DFT results

With r²SCAN+SOC, we obtain for Sc6GeTe2S3 in C2 (remark: doubtful: it includes the strain energy of another functional's geometry) a formation energy of -1.63 eV per atom.
With evGW@r²SCAN, we obtain for neutral Li at an interstitial site (Li$_\text{i}$) in Cr$_{2}$ScRbO$_{8}$ in C2/m, no. 12 (36-atom simulation cell) (remark: doubtful) a theoretical widest gap near the Fermi level of 3.531 eV.
With LDA, we obtain for Ge substituting for Si in TaCoSi in Pnma (1 in 8) a density of states within about 0.4 eV of the Fermi level of 0.483 states/eV per atom.
With PBEsol, we obtain for a (11-20) film of CuFeSb (about 8 Å thick, with Au for the outermost Cu) a density of states within about 0.2 eV of the Fermi level of 0.649 states/eV per atom, a spin polarisation near the Fermi level of -17.23 % and a largest spin moment on one atom of 2.644 μB.
With WC, we obtain for the (110) face of thallium hexafluorogermanate (Tl$_{2}$GeF$_{6}$) in Fm-3m, no. 225 (film 12.0 angstroms in thickness) (remark: doubtful: it includes the strain energy of another functional's geometry) a surface energy of 0.14 J/m².
With r²SCAN+rVV10, we obtain for NiCuAl3 in R3m a volume of 13.3 Å³ per atom.
Calculations on the (10-11) surface of CoNi4 in R-3m (6.3 Å film) with PBEsol yield a surface energy of 2.76 J/m².
With r2SCAN, we obtain for Ba substituting for La in LaRuCo2 in R3m (1 in 8) (remark: doubtful: it includes the strain energy of another functional's geometry) a substitution energy of 1.29 eV.
Calculations on the (001) Ni$_{4}$SrP$_{2}$ surface in P4$_{2}$/mnm, no. 136 (film 8.7 angstroms in thickness) with LDA yield a work function of 3.82 eV.
With PET-MAD-S 1.6 (machine-learned potential), we obtain for AgCaSb in Pnma, no. 62 a formation energy of -0.80 eV per atom.
With HSE06, we obtain for AuPd$_{3}$Cr in C2/c, no. 15 (remark: not the ground state) a density of states within about 0.2 eV of the Fermi level of 0.314 states/eV per atom, a spin polarisation near the Fermi level of 10.11 % and a largest spin moment on one atom of 3.706 μB.
With rev-vdW-DF2, we obtain for Br replacing S (BrS) in SnTaS$_{2}$Se$_{2}$ in P-3m1, no. 164 (on 1 of 8 sublattice sites) a substitution energy of 0.22 eV.